{"formula": "gas-phase reaction B(NH2)3 → B(NH2)2 + NH2", "xc": "PBE0-D3(BJ)", "reactant B-N distance to the leaving group [angstrom]": 1.426, "total WMBO to the leaving ligand": 1.15, "relaxed bond stiffness (inverse compliance) of the bond being cleaved [N/m]": 520, "QTAIM charge of the leaving ligand in the reactant [e]": -0.76, "unrelaxed electronic dissociation energy [kJ/mol]": 537}
{"formula": "single Ru adatom at a triangular-microfacet step edge (B step) on the (111) face of Rh", "xc": "RPBE", "remark": "the adatom is metastable, as it's lower once it enters or rearranges the surface; functionals disagree on its spin", "adsorption energy difference between the foot of the step and the terrace (step minus terrace, negative if the step is favored) [eV]": -0.823}
{"formula": "amorphous In-Ga-Zn oxide (In:Ga:Zn = 1:3:2)", "case": "O atom (bonded to 2 Ga and 1 Zn; 3.23 Å from the defect) at interstitial H (charge -1; as a hydroxyl; nearest metals Zn at 2.4 Å, Zn at 2.5 Å, Ga at 2.5 Å, Zn at 2.8 Å and In at 3.1 Å)", "xc": "HSE06 on r2SCAN geometries", "remark": "such values missed their lab check; a learned potential made the glass; metals trap two of the electrons, and in HSE06 such forms are almost never as stable as charge +1; includes a lasting rearrangement of the glass", "¹⁷O quadrupole coupling C_Q (eQV_zz/h) [MHz]": -4.33}
{"formula": "Cl substituting for Mo at the coincidence interface of tetragonal MoSi2(110) with β-Si3N4(0001)", "case": "solute coverage 1 atom per 0.53 nm², 3:1 coincidence cell, 29.9° rotation, Si₃N₄ strained 3.1% and 2.8%", "xc": "RPBE", "remark": "not checked against measurements; an idealized interface, with no sites tried inside the Si3N4", "solute binding energy at the most stable site relative to a substitutional site in bulk MoSi₂, negative if bound [eV]": -5.33}
{"formula": "Ca/Hf co-substituted wurtzite GaN with cation-site fractions of 16.7% Ca and 16.7% Hf", "case": "fully relaxed, single Ga₃₂Ca₈Hf₈N₄₈ SQS, single domain", "xc": "LDA", "remark": "the same calculation in r2SCAN+rVV10 missed its lab check", "piezo coefficient d33 [pm/V]": 12.6, "piezo coefficient d31 [pm/V]": -5.5, "piezo coefficient d15 [pm/V]": -4.9, "d33,f piezo coefficient of a clamped thin film (c-axis direction) [pm/V]": 6.80}
{"formula": "exchange reaction WOF₄(g) + Zn(C₂H₅)₂(g) → WO(C₂H₅)F₃(g) + Zn(C₂H₅)F(g)", "xc": "transition-state theory with Eckart tunneling on ωB97M-V//ωB97X-D3(BJ) (ωB97X-V for some structures)", "remark": "not checked against measurements", "decadic logarithm of the reaction rate constant in cm³ per molecule per second at 100 °C in the high-pressure limit": -17.6, "decadic logarithm of the reaction rate constant in cm³ per molecule per second at 200 °C in the high-pressure limit": -17.2, "decadic logarithm of the reaction rate constant in cm³ per molecule per second at 300 °C in the high-pressure limit": -16.9, "decadic logarithm of the reaction rate constant in cm³ per molecule per second at 400 °C in the high-pressure limit": -16.6}
{"formula": "gaseous TaF4(OH)⁺", "case": "doublet, cation of: tetrafluoro(hydroxo)tantalum", "xc": "ωB97X-D3(BJ)", "zero-point energy [eV]": 0.562, "harmonic frequency of the softest vibrational mode [cm-1]": 88, "highest harmonic vibrational frequency [cm-1]": 3640}
{"formula": "OsSi", "sg": "Pm-3m", "case": "Si on Os's site", "xc": "RPBE + dilute-defect thermodynamics with r2SCAN vibrations", "remark": "not checked against measurements; uses lower magnetic states in which it wasn't relaxed", "log10 of the equilibrium defect concentration per lattice site at 400 °C in the stoichiometric crystal": -21.4, "lg c_d at thermal equilibrium, 400 °C, +0.2 at.% Os off stoichiometry, c_d per lattice site": -30.7, "lg c_d at thermal equilibrium, 400 °C, +0.2 at.% Si off stoichiometry, c_d per lattice site": -12.0}
{"formula": "non-crystalline Si₃N₄ with 4.3 surface NH₂ and 4.3 surface NH per square nanometer", "case": "reaction N-H* + Ru(EtCp)2 → N-Ru(EtCp)* + EtCpH (Ru(EtCp)2 = bis(ethylcyclopentadienyl)ruthenium) at a full inhibitor layer of acetylacetone (enol) (bound by Hacac + NH2* → C5H7O2* + NH3; 3.4 per nm²), less one molecule per cell,, 1.16 nm² surface unit cell", "xc": "r2SCAN+rVV10", "remark": "one patch of a glass that a learned potential made; the slab has a lower form", "QTAIM charge of the reacting N atom at the transition state [e]": -1.59, "QTAIM charge of the reacting H atom at the transition state [e]": 0.32, "QTAIM charge of the reacting Ru atom at the transition state [e]": 0.75, "QTAIM charge of the reacting C atom at the transition state [e]": -0.16}
{"formula": "bare TiN(100)", "case": "reaction HCOOH → CHO2* + H* (by C-H scission, on the surface's metal atoms), 1.16 nm² cell", "xc": "r2SCAN+rVV10", "remark": "not checked against measurements", "ΔE, separated reactants → adsorbed products, annealed surface [eV]": -0.68}
{"formula": "gas-phase reaction SeH(NMe2) → SeH + NMe2", "xc": "a collision-limit estimate on r2SCAN-D4//PBE0-D3(BJ)", "remark": "not checked against measurements", "log10 of the upper limit to the high-pressure-limit rate constant (s⁻¹) at 200 °C": -1.7, "log10 of the upper limit to the high-pressure-limit rate constant (s⁻¹) at 300 °C": 1.7, "log10 of the upper limit to the high-pressure-limit rate constant (s⁻¹) at 400 °C": 4.2}
{"formula": "gas-phase dissociative ionization e⁻ + GaH(OEt) → GaH + OEt⁺ (rearranged) + 2 e⁻", "xc": "ωB97M-V//ωB97X-D3(BJ)", "remark": "not checked against measurements", "thermochemical threshold E_th(0 K) [eV]": 8.47}
{"formula": "Pd2PbBi", "sg": "Cm", "case": "r2SCAN structure, axes c < a < b", "xc": "LAK", "⟨v_F⟩ [×10⁵ m/s]": 6.71}
{"formula": "intermediate in the aqueous cleavage of the Si-C bond of Si(OH)3-CH2OH (a cluster model of a low-k film, as made or after a plasma) by OH⁻", "case": "3 further explicit waters, etchant at 1 mol/L, associative path; at this point: adduct", "xc": "B3LYP-D4/C-PCM", "silicon–carbon separation along the bond to the leaving group [angstrom]": 1.909}
{"formula": "amorphous indium zinc oxide with an atomic In:Zn ratio of 5:1", "case": "In atom (bonded to 6 O; 3.28 Å from the defect) at interstitial H (charge -1; as H on metal; nearest metals In at 1.8 Å, In at 2.6 Å, In at 2.7 Å, In at 3.0 Å and In at 3.1 Å)", "xc": "HSE06 on r2SCAN geometries", "remark": "such values missed their lab check, which had only other elements; a learned potential made the glass; usually not the lowest form at this charge", "¹¹⁵In NQCC (C_Q) [MHz]": 356}
{"formula": "BaZrO₃ crystallized in a perovskite lattice", "case": "(001) film at +1% biaxial strain, space group Fmmm", "xc": "r2SCAN+rVV10", "remark": "not checked against measurements; its symmetry isn't settled", "average distance from Ba to its bonded neighbors [angstrom]": 2.974, "length of the shortest bond to any barium atom [angstrom]": 2.909, "effective coordination number of Ba": 11.9, "largest deviation of Ba from its ideal lattice site [angstrom]": 0.00, "average distance from Zr to its bonded neighbors [angstrom]": 2.108, "length of the shortest bond to any zirconium atom [angstrom]": 2.088}
{"formula": "alpha-Al₂O₃", "sg": "R3̄c, no. 167", "case": "carbon substitutional on oxygen adjacent to a vacant oxygen site (CO–VO), charge -1, spin 1/2, about C1 symmetry, nucleus: C with 4 Al at 1.85 to 1.91 Å, part of the defect, 4.03 Å from the atom with the most spin", "xc": "PBEsol on HSE06 geometries", "¹³C Fermi contact term a [MHz]": 41.9, "anisotropic ¹³C HFC A_aniso (A∥ = A_iso + 2A_aniso) [MHz]": 18.4, "integrated spin magnetization in the atom's Voronoi volume [electrons]": 0.194}
{"formula": "C + Sr system (two neutral atoms in free space)", "case": "state: lowest found, ratio: interaction energy / unscreened nuclear repulsion energy", "xc": "scalar-relativistic r2SCAN", "remark": "not checked against measurements", "screening function Φ(R = 0.9 Å)": 0.0186, "screening function Φ(R = 1 Å)": 0.0124, "screening function Φ(R = 1.1 Å)": 0.00815, "screening function Φ(R = 1.2 Å)": 0.00533, "screening function Φ(R = 1.3 Å)": 0.00344, "screening function Φ(R = 1.4 Å)": 0.00214}
{"formula": "cadmoselite (CdSe)", "case": "ruthenium interstitial (Ruᵢ), dopant-favourable growth limit, μ_Ru − μ_Ru(elemental) = 0 eV", "xc": "r2SCAN+rVV10 with HSE06 band edges", "remark": "a lower state may be missing; not checked against measurements", "defect formation energy at the valence band maximum (q = +2) [eV]": 1.51, "defect formation energy at the valence band maximum (q = +1) [eV]": 2.39, "defect formation energy at the valence band maximum (q = 0) [eV]": 3.79, "defect formation energy at the valence band maximum (q = -1) [eV]": 6.35, "E_form (E_F at midgap) [eV]": 3.09}
{"formula": "H-terminated In₀.₅Ga₀.₅P(001)-(2×2)", "case": "reaction Ga(CH3)3(g) + H* → Ga(CH3)2* + CH4(g) (exchange with a surface group; the molecule's C atom bonds to the surface group's H atom, and the rest of the molecule stays on the surface) at a surface P atom, dimers with one H each, 1.28 nm² simulation cell", "xc": "r2SCAN+rVV10", "remark": "not checked against measurements; one random arrangement of the alloy", "E_ads of the unreacted molecule (negative = bound) [eV]": -0.99, "energy of reaction between isolated reactants and isolated products [eV]": -1.07, "energy change from separated reactants to products still adsorbed on the surface [eV]": -1.29, "energy cost of desorbing the gaseous product from the surface [eV]": 0.22}
{"formula": "the aqueous cleavage of the Si-N bond of Si(OH)2-NH in the ring Si(OH)2NH(SiH2NH) (a cluster model of silicon nitride) by F⁻", "case": "3 further explicit waters, etchant at 1 mol/L, associative path", "xc": "PBE0-D3(BJ)/SMD//B3LYP-D4", "remark": "this method missed its lab check; ωB97M-V's Si-N barriers are far below those from measured etch rates", "largest free energy barrier at 25 °C measured from the reactants or any preceding minimum [kJ/mol]": 37.8, "log10 k (Eyring, per bond, k in s⁻¹, 25 °C, 1 M etchant)": 6.2}
{"formula": "zinc-blende Ge₀.₅Si₀.₅", "sg": "F4̄3m, no. 216", "case": "nitrogen substitutional on germanium (NGe), ordered approximant, uncharged defect, nitrogen relaxed out of the substitutional site, unpaired electrons: 1", "xc": "PBEsol (partly with r2SCAN force constants) + T-matrix and Boltzmann transport", "remark": "the same calculation in r2SCAN missed its lab check; leaves out scattering by the defect's spin or reorientation; from a small supercell, whose images affect the defect strongly; the real, disordered material conducts heat much less well", "defect concentration at which κ_latt(300 K) is 10% below its defect-free value [cm⁻³]": 3.2e+18, "defect concentration at which κ_latt(300 K) is 50% below its defect-free value [cm⁻³]": 4.3e+19}
{"formula": "in-plane Te divacancy in free-standing monolayer GaTe", "xc": "dielectric-dependent range-separated hybrid r2SCAN", "remark": "such values missed their lab check", "trap level E_t − E_v (-1/-2) [eV]": 2.29, "trap depth E_c − E_t (-1/-2) [eV]": 0.54, "vacuum-referenced (-1/-2) charge transition level [eV]": -3.79}
{"formula": "Lu,Ta co-doped antipolar orthorhombic Pbca ZrO₂ with 3.12% Lu and 3.12% Ta on the cation sites", "case": "no applied stress, one SQS realization with cell contents Zr₃₀LuTaO₆₄", "xc": "PBEsol", "remark": "not checked against measurements", "relative energy with respect to the ferroelectric Pca2_1 phase [meV per formula unit]": -11.8}